Computed values

Te_Se in hexagonal NbWS2Se2 (P-6m2, hexagonal) (substitution level 1/8) was studied in PBE+D3(BJ), where its lattice constant a equals 3.302 Å, its c equals 12.35 Å, its avg. dopant–NN distance (3 neighbors) equals 2.713 Å and its relative change in volume per atom equals 1.346 %. Within PBEsol, W_Sc (site 3 of 3) in tetragonal Sc6InAlC2 (P4/mmm, tetragonal) (substitution level 1/18) is found to have a lattice constant a of 4.477 Å, a c of 8.840 Å, an avg. dopant–NN distance (2 neighbors) of 2.110 Å and a relative change in volume per atom of -2.039 %. orthorhombic Ba2ZnN2 (Immm, orthorhombic) (at a (100) biaxial strain of -1%) was studied in PBEsol, where its lattice constant a equals 4.082 Å, its lattice constant b equals 4.171 Å and its c equals 12.69 Å. Si_Ga in trigonal GaAlAsSb (P3m1, trigonal) (substitution level 1/9) was studied in PBE, where its lattice constant a equals 4.244 Å, its c equals 6.923 Å, its avg. dopant–NN distance (4 neighbors) equals 2.512 Å and its relative change in volume per atom equals -0.082 %.